Computed values

r2SCAN run on CoNi3 in I4/mmm, No. 139 finished: fractional change in magnetic moment per fractional change in volume = 0.61, hydrostatic bulk modulus = 216 GPa
r²SCAN+U run on Ti3Sn2V(PO4)6 in R3, No. 146 finished: fractional change in magnetic moment per fractional change in volume = -0.08, hydrostatic bulk modulus = 48.3 GPa
r2SCAN run on fluorite-type iron disilicide finished: fractional change in magnetic moment per fractional change in volume = 5.97, hydrostatic bulk modulus = 151 GPa; vs measured: FeSi2 (Cmce): bulk modulus = 243.5 GPa
r²SCAN+U run on AgCu3Cr4O12 in Im-3, No. 204 finished: fractional change in magnetic moment per fractional change in volume = 0.82, hydrostatic bulk modulus = 225 GPa